Simulation summary

According to a mean-field microkinetic model on rev-vdW-DF2 (worse than guessing on published processes), Mo-on-Mo(110) thermal ALD with bis(η5-cyclopentadienyl)dihydridomolybdenum dosed before H₂O₂ in each cycle (doses: 10 Pa for 2 s then 100 Pa for 10 s, with 5 s purges) (remark: this model missed its lab check; the model has no sink for the precursor's carbon, so any that stays limits growth; saturation is unsure, as dense layers rebuild the surface; no growth of Mo, with solid MoO2 favoured; that may be false, as this functional puts deposition too far uphill) has a net Mo growth per cycle (100 °C) of 0.00 atoms/nm².
According to a mean-field microkinetic model on rev-vdW-DF2 (worse than guessing on published processes), thermal ALD of MoSi₂ on Si-terminated tetragonal MoSi₂(112) using MoCl₄, SiH₄ and H₂ in sequence (doses: 10 Pa for 2 s then 100 Pa for 10 s then 100 Pa for 10 s, with 5 s purges) (remark: this model missed its lab check; some by-products' volatility is assumed; saturation is unsure, as dense layers rebuild the surface; self-limited growth; the amount may depend on the film's assumed reach) has a net Mo growth per cycle (400 °C) of 9.2 atoms/nm² and a net Si growth per cycle (400 °C) of 18 atoms/nm².
At the a mean-field microkinetic model on RPBE//rev-vdW-DF2 (worse than guessing on published processes) level, Mo₃Si-on-Mo₃Si(110) thermal ALD (Si-terminated starting surface, MoOCl₄ pulse then SiH₄ pulse) (doses: 10 Pa for 2 s then 100 Pa for 10 s, with 5 s purges) (remark: this model missed its lab check; some by-products' volatility is assumed; saturation is unsure, as dense layers rebuild the surface; no growth of Mo3Si, with solid SiO2 favoured; that may be false, as this functional puts deposition too far uphill; the amount may depend on the film's assumed reach) shows a net Mo growth per cycle (100 °C) of -0.038 atoms/nm² and a net Si growth per cycle (100 °C) of 0.00 atoms/nm².